Simulation summary

* SnSi5C6 in P3m1: B3LYP calculated widest gap near the Fermi level 2.253 eV, calculated gap between filled and empty levels 2.253 eV
* ZnCd2Te3 in No. 156, (11-20) surface, film 6.7 angstroms in thickness: PBE+D3(BJ) (remark: doubtful: it includes the strain energy of another functional's geometry) surface energy 0.4 J/m²
* CoP (cobalt monophosphide), slab model of the (001) surface, ~11 Å thick, outermost P replaced by B: PBEsol (remark: doubtful) height between the outermost atoms 8.834 Å
* HfNbW2C3 in R3m, neutral C interstitial, 28-atom cell, from the pure elements: r²SCAN+SOC (remark: doubtful: it includes the strain energy of another functional's geometry) formation energy -0.2 eV
* Ni3PdSi4 in Pm, In substituting for Si (site 4 of 4), 25% In: LDA density of states within about 0.4 eV of the Fermi level 0.289 states/eV per atom
* Zn2Cd2SSe3 in No. 6: MACE-MPA-0 (machine-learned potential) shear modulus (Hill average) 18.80 GPa, Young's modulus (Hill average) 50.05 GPa, highest zone-centre vibration of the computed cell 269.5 cm⁻¹, Poisson's ratio (Hill average) 0.331, longitudinal speed of sound in a polycrystal 3.861 km/s, transverse speed of sound in a polycrystal 1.939 km/s
* Na6CdCl8 in Fm-3m: r2SCAN calculated band gap 4.8 eV
* ZrTi2N3 in P-3m1, (10-10) surface, 5.3 Å film: PBEsol work function 4.1 eV